| formula | case | method | remark | IR intensity per cell with the field normal to the surface [km/mol] |
|---|---|---|---|---|
| clean Ir(111) surface | band of the antisymmetric N-C stretch of CH3 bonded to N (mixed with the rock of CH3 bonded to N; the lower in wavenumber of 2 such; 3 modes per cell) at the reacting site after the step Hf(NMe2)4 → Hf(NMe2)3* + NMe2*, cell covering 1.0 square nanometres | GGA-PBEsol | not checked against measurements; the product may have lower forms | 0.1 |
| α-cristobalite SiO2(101) with 4.9 single silanols per nm² | band of the bend of OH bonded to Si and Sn (one mode per cell) at the reacting site after the step Sn-O-H* + HfCl4 → Sn-O-HfCl3* + HCl (earlier: SnCl4 binds at O-H and loses Cl as HCl, then H2O replaces the grafted group's Cl with OH, releasing HCl (three times)), 1.6 nm² cell | rev-vdW-DF2 | not checked against measurements; the product may have lower forms | 85 |
| Si(110), with one H on each top Si atom | band of the antisymmetric Si-C stretch of CH3 bonded to Si (mixed with the rock of CH3 bonded to Si; 2 modes per cell) at the reacting site after the step Si-H* + SiMe3(NMe2) → Si-SiMe3* + HNMe2, 1.3 nm² cell | r2SCAN+rVV10 | not checked against measurements; the product may have lower forms | 0.0 |
| hydroxylated m-HfO2(-111) with 2.3 terminal and 2.3 bridging OH groups per nm² | band of the torsion of OH bonded to Hf (mixed with the bend of OH bonded to Hf; motion of the slab's own bonds; one mode per cell) at the reacting site after the step O-H* + O-Hf(OH)3* → (O)2Hf(OH)2* + H2O (earlier: HfCl4 binds at O-H and loses Cl as HCl, then H2O replaces the grafted group's Cl with OH, releasing HCl (three times)), cell covering 1.3 square nanometres | r2SCAN+rVV10 | not checked against measurements; the product may have lower forms; less sure, as it couples to atoms that were held | 44 |